First-principles data

With revPBE, we obtain for cubic TaAlMgSrO<sub>6</sub> (F-43m, #216) (remark: doubtful: it includes the strain energy of another functional's geometry) an energy of mixing from Sr2AlTaO6 and Mg2AlTaO6 in the Fm-3m structure of 10.02 meV/atom.